With r²SCAN, we obtain for Y$_{2}$GeSi (Pmc2$_{1}$, No. 26) a Ge–Si nearest-neighbor distance of 2.56 Å and an Y–Si nearest-neighbor distance of 2.96 Å. With r²SCAN, we obtain for CuAsTe (C2/m, No. 12) a Cu–As nearest-neighbor distance of 2.39 Å and a Cu–Te nearest-neighbor distance of 2.56 Å. Calculations on C$_{5}$H$_{4}$CdN$_{2}$O$_{5}$ (P2$_{1}$/c, No. 14) with r2SCAN+rVV10 yield an O–H nearest-neighbor distance of 0.97 Å, a N–H nearest-neighbor distance of 1.04 Å, a C–H nearest-neighbor distance of 1.08 Å, a C–O nearest-neighbor distance of 1.25 Å, a C–N nearest-neighbor distance of 1.32 Å and a Cd–N nearest-neighbor distance of 2.24 Å. Calculations on PbSr$_{3}$H$_{2}$ (Cmcm, No. 63) with r2SCAN+rVV10 yield a Sr–H nearest-neighbor distance of 2.41 Å and a Sr–Pb nearest-neighbor distance of 3.52 Å. With r2SCAN+U, we obtain for FeSO$_{3}$ (Pnma, No. 62) a S–O nearest-neighbor distance of 1.55 Å and a Fe–O nearest-neighbor distance of 2.09 Å. Calculations on AlRh$_{3}$Sc$_{4}$ (P4/mmm, No. 123) with r²SCAN yield a Sc–Rh nearest-neighbor distance of 2.79 Å and a Sc–Al nearest-neighbor distance of 2.86 Å. Calculations on La2ZrTiIr2 (Ibam) with r²SCAN yield a Ti–Ir nearest-neighbor distance of 2.57 Å, a Zr–Ir nearest-neighbor distance of 2.70 Å and a La–Ir nearest-neighbor distance of 2.94 Å. With r²SCAN, we obtain for BaEuInNbO6 (F-43m) a Nb–O nearest-neighbor distance of 1.98 Å, an In–O nearest-neighbor distance of 2.14 Å, a Ba–O nearest-neighbor distance of 2.91 Å and a Eu–O nearest-neighbor distance of 2.91 Å.